Simulation summary

tetragonal Ge5C (space group I-4m2, #119) / GGA-PBEsol / density of states within about 0.2 eV of the Fermi level 0.112 states/eV per atom / shear modulus (Hill average) 54.08 GPa / Young's modulus (Hill average) 134.4 GPa / elastic constant C11 154.2 GPa / elastic constant C12 49.69 GPa / elastic constant C13 56.84 GPa
B2 RuZr (space group Pm-3m, #221), biaxial ε∥ = -3%, (001) plane / GGA-PBEsol / density of states within about 0.2 eV of the Fermi level 0.348 states/eV per atom / Drude plasma energy (mean over directions) 5.367 eV / Drude plasma energy (in the basal plane) 5.441 eV / Drude plasma energy (along c) 5.218 eV / resistivity times mean free path, ρλ (mean over directions) 12.88 10⁻¹⁶ Ω m² / resistivity times mean free path, ρλ (in the basal plane) 13.57 10⁻¹⁶ Ω m²
Pt2Ga3 (space group P-3m1) / GGA-PBE / density of states within about 0.2 eV of the Fermi level 0.231 states/eV per atom
C15 Mo2Zr / GGA-PBE / density of states within about 0.2 eV of the Fermi level 0.566 states/eV per atom
D022 titanium trialuminide / GGA-PBEsol / density of states within about 0.2 eV of the Fermi level 0.430 states/eV per atom / mean Fermi velocity 4.643 10⁵ m/s / Drude plasma energy (mean over directions) 4.243 eV / Drude plasma energy (in the basal plane) 4.370 eV / Drude plasma energy (along c) 3.975 eV / resistivity times mean free path, ρλ (mean over directions) 14.48 10⁻¹⁶ Ω m²
B2 IrAl (space group Pm-3m), at 6 GPa / AM05 (remark: doubtful) / density of states within about 0.2 eV of the Fermi level 0.214 states/eV per atom
cubic HfZr3 (space group Pm-3m, #221) / r²SCAN / density of states within about 0.2 eV of the Fermi level 1.397 states/eV per atom / mean Fermi velocity 4.497 10⁵ m/s / Drude plasma energy (mean over directions) 6.096 eV / resistivity times mean free path, ρλ (mean over directions) 6.694 10⁻¹⁶ Ω m²
rhombohedral Zr2Li5 (space group R-3m, #166) / LDA / density of states within about 0.2 eV of the Fermi level 0.697 states/eV per atom
diamond-cubic Ge (space group Fd-3m), +1.5% biaxial strain in the (001) plane / GGA-PBE (remark: doubtful) / density of states within about 0.2 eV of the Fermi level 0.036 states/eV per atom
cubic Ag2Na (space group Fd-3m, #227) / revPBE+D3(BJ) / density of states within about 0.2 eV of the Fermi level 0.273 states/eV per atom
cubic rhenium trioxide, pressure: 20 GPa / GGA-PBEsol / density of states within about 0.2 eV of the Fermi level 0.197 states/eV per atom / mean Fermi velocity 9.429 10⁵ m/s / shear modulus (Hill average) 141.5 GPa / Young's modulus (Hill average) 373.8 GPa / elastic constant C11 867.0 GPa / elastic constant C12 86.99 GPa [experiment: ReO3 (ReO3 type, Pm-3m) at ambient pressure: C11 = 570 GPa (single crystal, 303 K, free vibration resonance), C12 = 7 GPa (single crystal, 303 K, free vibration resonance); ReO3 (cubic, Pm-3m) at ambient pressure: shear modulus = 110.4 GPa (300 K, Hill average from single-crystal elastic constants, ultrasonic pulse)]
hexagonal Ga2Hf (space group P6/mmm, #191) / PW91 / density of states within about 0.2 eV of the Fermi level 0.370 states/eV per atom / mean Fermi velocity 6.622 10⁵ m/s
cubic MgSc (space group Pm-3m, #221), at the lattice parameters of ScAg / LDA / density of states within about 0.2 eV of the Fermi level 1.159 states/eV per atom / mean Fermi velocity 2.890 10⁵ m/s / shear modulus (Hill average) 31.70 GPa / Young's modulus (Hill average) 85.16 GPa / elastic constant C11 103.3 GPa / elastic constant C12 84.36 GPa
B2 CuPd (space group Pm-3m, #221) / r²SCAN (remark: doubtful) / density of states within about 0.2 eV of the Fermi level 0.577 states/eV per atom
Ge5Sn (space group I-4m2) / GGA-PBE (remark: doubtful) / density of states within about 0.2 eV of the Fermi level 0.057 states/eV per atom
trigonal Al2CaSi2 (space group P-3m1, #164), at the lattice parameters of SrAl2Si2 / vdW-DF-C09 / density of states within about 0.2 eV of the Fermi level 0.120 states/eV per atom
cubic Rh3Ti (space group Pm-3m, #221) / BLYP / density of states within about 0.2 eV of the Fermi level 0.896 states/eV per atom / mean Fermi velocity 4.177 10⁵ m/s
CsCl-type ZnY, (001) in-plane biaxial strain of +2%, no out-of-plane cell relaxation / GGA-PBEsol / density of states within about 0.2 eV of the Fermi level 1.131 states/eV per atom / mean Fermi velocity 2.979 10⁵ m/s / Drude plasma energy (mean over directions) 4.149 eV / Drude plasma energy (in the basal plane) 4.191 eV / Drude plasma energy (along c) 4.065 eV / resistivity times mean free path, ρλ (mean over directions) 10.55 10⁻¹⁶ Ω m²
α′-InAg3 (space group Pm-3m, #221) / r²SCAN (remark: doubtful) / density of states within about 0.2 eV of the Fermi level 0.290 states/eV per atom
Cu2ZnO3 (space group P-3m1) / GGA-PBEsol / density of states within about 0.2 eV of the Fermi level 0.681 states/eV per atom
tetragonal AlPtTi2 (space group I4/mmm, #139) / r²SCAN / density of states within about 0.2 eV of the Fermi level 1.113 states/eV per atom / mean Fermi velocity 3.594 10⁵ m/s / Drude plasma energy (mean over directions) 5.592 eV / Drude plasma energy (in the basal plane) 5.967 eV / Drude plasma energy (along c) 4.755 eV / resistivity times mean free path, ρλ (mean over directions) 6.822 10⁻¹⁶ Ω m²
cubic Ni2AuSi (space group Fm-3m, #225) / LDA / density of states within about 0.2 eV of the Fermi level 0.514 states/eV per atom / mean Fermi velocity 6.506 10⁵ m/s
cubic hafnium monoboride / PBE+SOC / density of states within about 0.2 eV of the Fermi level 0.561 states/eV per atom / mean Fermi velocity 6.683 10⁵ m/s
hexagonal Cu2TaTi (space group P-6m2, #187) / LDA (VWN) / density of states within about 0.2 eV of the Fermi level 1.023 states/eV per atom / mean Fermi velocity 2.663 10⁵ m/s